Computed values

cyclo[C(CHCH₂)CHCHCHCHCH]_ad + O_ad → cyclo[C(CHCH)CHCHCHCHCH]_ad + OH_ad on the (101̄1) surface of Ru by harmonic transition-state theory on optB88-vdW//rev-vdW-DF2 (remark: the same calculation in rev-vdW-DF2 missed its lab check on barriers) → lg(kf/s⁻¹) at 200 °C, site-normalised, unit coverages -1.2, lg(kf/s⁻¹) at 300 °C, site-normalised, unit coverages 1.3, lg(kf/s⁻¹) at 400 °C, site-normalised, unit coverages 3.1, log10 of the reverse rate coefficient in s⁻¹ per surface site at 300 °C, for unit coverages of the reacting species 4.3
amorphous In-Ga-O with In:Ga = 1:1, O atom (neighbours Ga at 1.86 Å (which has 5 O), In at 2.10 Å (5 O), In at 2.17 Å (6 O), Ga at 2.31 Å (5 O)), quenched structure 2, no defects, broadening of 1 eV, energy axis shifted so the ZnO peak matches experiment by r2SCAN with a full core hole (remark: not checked against measurements; a learned potential made the glass) → X-ray absorption cross-section σ at O K-edge peak 1 of 3 0.81 Mb, absolute height of the 2nd of 3 peaks in the oxygen K-edge absorption spectrum 0.81 Mb, photoabsorption cross-section σ at the 3rd of 3 O K-edge peaks 1.05 Mb
dried a-SiO₂ with strained, exposed Si atoms and 1.4 free OH groups per nm², F atom (in F3Si; bonded to Si; one of 3 alike) of reacted SiF4 (split into F3Si (on O) and F (on Si)), coverage = 0.69/nm2 by r2SCAN+rVV10 (remark: one small patch, and a learned potential made the glass; the surface is metastable, as it has a lower form; other products may be lower) → bond length d(F-Si) 1.57 Å, perpendicular height above the outermost heavy atom of the adsorbate-free substrate -1.3 Å
H₃PO₄-mediated Si–N bond cleavage in the Si(OH)₃-N(SiH₃)₂ cluster model of SiN_x in water, 3 additional explicit H₂O, etchant at 1 mol L⁻¹, associative reaction path by ωB97M-V/SMD//B3LYP-D4 (remark: this method missed its lab check) → reactant-complex free energy at 25 °C, referenced to the free reactants 33.5 kJ/mol, ΔG of TS1 for Si-O bond formation at 25 °C with respect to the separate reactants 72.1 kJ/mol, free energy ΔG of the reaction intermediate referenced to infinitely separated reactants (adduct, 25 °C) 29.3 kJ/mol, Gibbs energy at 25 °C of the second transition state, where the silicon–nitrogen bond breaks, referenced to infinitely separated reactants 29.9 kJ/mol, relative Gibbs energy of the post-reaction complex (25 °C, separated reactants as zero) -0.5 kJ/mol
amorphous InGaZnO₄ with a low mass density of 5.24 g cm⁻³, O atom (neighbours Zn at 1.97 Å (which has 4 O), In at 2.07 Å (6 O), In at 2.14 Å (5 O)), quenched structure 3, no defects, broadening of 1 eV, energy axis shifted so the ZnO peak matches experiment by r2SCAN with a full core hole (remark: such values missed their lab check; a learned potential made the glass) → O K-edge onset energy (σ = 0.25 Mb) 531.00 eV, absorption-weighted mean photon energy ⟨E⟩ at the O K edge from 528 to 548 eV 538.48 eV, photon energy of the 1st of 5 absorption maxima at the oxygen K edge 532.4 eV, energy of the 2nd of 5 maxima in the oxygen K-edge X-ray absorption spectrum 537.6 eV, energy of the 3rd of 5 absorption maxima at the oxygen K edge 542.3 eV, energy position of peak 4 of 5 in the O K-edge X-ray absorption near-edge structure 544.9 eV
rutile-structured TiO₂ with 2 aluminum substituted for titanium and 2 interstitially incorporated hydrogen per 8 formula units, lowest-energy configuration found, relaxed to zero stress, space group P1, ideal rutile axes with a ≤ b, single domain at 0 K and constant strain by DFT-LDA (remark: the same calculation in r2SCAN+rVV10 missed its lab check; undoped rutile TiO2 comes out much too soft) → effective k value along c over ±1 MV/cm 74.4, electric polarisation induced by a 1 MV/cm field in the less polarisable sense of the c axis 6.40 μC/cm2, energy storage density at 1 MV/cm in the stiffer direction along the c axis 3.13 J/cm³, P(1 MV/cm) − P(0) along c in the softer sense 6.59 μC/cm2, dielectric energy storage density at 1 MV/cm along the more polarizable of the +c and −c directions 3.26 J/cm³
silicon (Si) (space group Fd3̄m), under uniaxial tension along [100], all other stress components relaxed by r2SCAN meta-GGA → transverse strain ε_[010] under an applied tensile strain of 1% -0.3 %, transverse strain ε_[010] under an applied tensile strain of 2.5% -0.6 %, transverse strain ε_[010] under an applied tensile strain of 5% -1.2 %, transverse strain ε_[010] under an applied tensile strain of 7.5% -1.7 %, transverse strain ε_[010] under an applied tensile strain of 10% -2.1 %, transverse strain ε_[010] under an applied tensile strain of 12.5% -2.5 %
single Mo atom on unsupported monolayer hexagonal BN with a six-atom ring hole passivated by 6 H, one per rim atom, adsorbed state, relaxed by r2SCAN+rVV10 (remark: this method missed its lab check) → vertical distance from the sheet midplane 2.40 Å